Calculated properties

r2SCAN gives MgScZr$_2$(110) surface (P4mm) (6.7 Å slab) a mean distance to the nearest neighbour of 3.030 Å, a distance between the film's outermost nuclei of 4.631 Å and a shortest distance between two atoms of 2.982 Å.

PBEsol gives Fe$_2$Pt$_2$Ni$_3$ (C2/m) a net magnetic moment of 1.14 μB/atom.

HSE06 gives MgCd$_2$HgTe$_4$ (I-4) a formation energy of -0.62 eV/atom.

PBEsol gives a slab cut parallel to the (11-20) plane of Sc$_2$SiS (thickness ≈ 7 Å, indexed as {110} in the underlying cubic cell) a calculated band gap of 0.00 eV.

SevenNet-l3i5 (machine-learned potential) gives MgZn3SeSTe2 (C2, monoclinic) a transverse speed of sound in a polycrystal of 2.064 km/s and an elastic Debye temperature of 231.0 K.

HSE06 gives a zinc substitutional on iron in MnFeSi$_2$ (P4/mmm) (on 1 of 8 sublattice sites) a density of states within about 0.4 eV of the Fermi level of 0.218 states/eV per atom.

OFR2 gives Sn$_4$AsTe$_7$ (P-3m1) a density of states within about 0.4 eV of the Fermi level of 0.447 states/eV per atom.

LDA predicts that Nb$_3$W(0001) surface (R-3m) (5.6 Å slab) (remark: doubtful) has a density of states within about 0.2 eV of the Fermi level of 0.994 states/eV per atom.

LDA predicts that a neutral cadmium-site vacancy in CdNiC$_2$O$_6$ (R-3) (supercell size: 40 atoms) has a net spin moment of the cell of 6.009 μB and a largest spin moment on one atom of 1.502 μB.

HSE06 gives La2O (P4/mmm) a density of states within about 0.4 eV of the Fermi level of 0.761 states/eV per atom.

PET-OMAD-S (machine-learned potential) predicts that the (110) surface of ZrTiSi4 (Pmma) (7.6 Å film) has a surface energy of 1.79 J/m2.

r2SCAN gives Nb3AlC (Cmcm) a density of states within about 0.4 eV of the Fermi level of 0.436 states/eV per atom.